Computed values

At the ωB97M-V//r²SCAN+rVV10 level, the ligand transfer F* + GeCl4 → Cl* + GeFCl3, which hands Cl to a top Al atom (originally bonded to 3 O and 3 F) on fluorinated α-Al₂O₃(0001) with 15.3 F/nm² (periodic surface cell, 1.37 nm² in area) (remark: r2SCAN+rVV10 missed its lab check on barriers; a lower path may exist; a surface atom is also pulled from its site) shows an activation barrier (from the adsorbed state) of 3.38 eV, a transition-state energy (relative to the separated reactants) of 3.04 eV, a reverse barrier (from the adsorbed products) of 0.95 eV and an overall barrier (largest rise from any state to a later one, desorption included) of 3.38 eV.